With r2SCAN, we obtain for Zr2AsN [P4/mmm] a calculated density of 6.831 g cm⁻³, a mean distance to the closest neighbouring atom of 2.543 angstrom, an average distance from N to its 6 nearest neighbors of 2.545 angstrom and an average distance from As to its 6 nearest neighbors of 2.545 angstrom.

Calculations on Cu2ZnAlGa [Fmm2] with r2SCAN yield a calculated density of 6.663 g cm⁻³, a mean distance to the closest neighbouring atom of 2.471 angstrom, an a-axis length of 8.155 angstrom, a cell parameter along the b axis of 8.191 angstrom, a cell length c of 17.26 angstrom and an average distance from Al to its 10 nearest neighbors of 2.690 angstrom.

With r2SCAN, we obtain for KMg3ZnBi3 [R3m] a calculated density of 5.356 g cm⁻³, a mean distance to the closest neighbouring atom of 2.920 angstrom, an a-axis length of 4.793 angstrom, a cell length c of 37.60 angstrom, an average distance from Mg to its 4 nearest neighbors of 2.949 angstrom and an average distance from Zn to its 4 nearest neighbors of 2.929 angstrom.

With r2SCAN, we obtain for CoNiIn6 [Pmn21] a calculated density of 8.043 g cm⁻³, a mean distance to the closest neighbouring atom of 2.599 angstrom, an a-axis length of 7.187 angstrom, a cell parameter along the b axis of 6.808 angstrom, a cell length c of 6.806 angstrom and an average distance from Co to its 9 nearest neighbors of 2.684 angstrom.

With r2SCAN, we obtain for MgGa2SeSTe2 [P1] a calculated density of 4.456 g cm⁻³, a mean distance to the closest neighbouring atom of 2.439 angstrom, an a-axis length of 5.868 angstrom, a cell parameter along the b axis of 6.018 angstrom, a cell length c of 6.880 angstrom and an average distance from Se to its 3 nearest neighbors of 2.487 angstrom.

With r2SCAN, we obtain for AgAuAl2O4 [C2/m] a calculated density of 7.931 g cm⁻³, a mean distance to the closest neighbouring atom of 1.958 angstrom, an a-axis length of 24.98 angstrom, a cell parameter along the b axis of 2.891 angstrom, a cell length c of 5.001 angstrom and an interaxial angle β in the conventional cell of 101.4 deg.

With PBEsol, we obtain for Al4Co4Ni4Cu3Ag [Immm] a calculated density of 7.923 g cm⁻³, a mean distance to the closest neighbouring atom of 2.432 angstrom, an a-axis length of 6.384 angstrom, a cell parameter along the b axis of 7.562 angstrom, a cell length c of 7.614 angstrom and an average distance from Cu to its 12 nearest neighbors of 2.533 angstrom.

With PBEsol, we obtain for ZrCo5NiSi6 [Cmm2] a calculated density of 6.661 g cm⁻³, a mean distance to the closest neighbouring atom of 2.351 angstrom, an a-axis length of 4.866 angstrom, a cell parameter along the b axis of 8.370 angstrom, a cell length c of 7.505 angstrom and an average distance from Co to its 10 nearest neighbors of 2.409 angstrom.